- La-Pt-In-Ga compound LaPtInGa₂ [P4/nmm], (100) surface plane, 8.8 Å slab: OFR2 work function 3.95 eV
- Cu₂I₃ (copper iodide) [Cc], (010) surface plane, 18.4 Å slab: hybrid DFT (HSE06) work function 6.40 eV
- MgScAu2Si2 [P-6m2], (11-20) surface, 8.4 Å film: r²SCAN+SOC work function 4.37 eV
- Ba-Sr-Pd compound Ba₂Sr₃Pd [Immm], (100) surface plane, 8.8 Å slab: hybrid DFT (HSE06) work function 2.50 eV
- Mg-Pd-Au compound Mg₄Pd₅Au [P4/mmm], (110) surface plane, 9.1 Å slab: SG4 work function 4.16 eV
- SrAuBi2, (100) film, about 7 Å thick (on the ordered crystal's own axes), with Ca for the outermost Sr: DFT (PBEsol) work function 3.76 eV
- V-Ru-Ga compound VRu₂Ga [Fm3̄m], (110) surface plane, 4.2 Å slab: r²SCAN+SOC work function 4.76 eV
- ZrNiGe [P4/nmm], (001) surface, 12.8 Å film: hybrid DFT (HSE06) work function 3.13 eV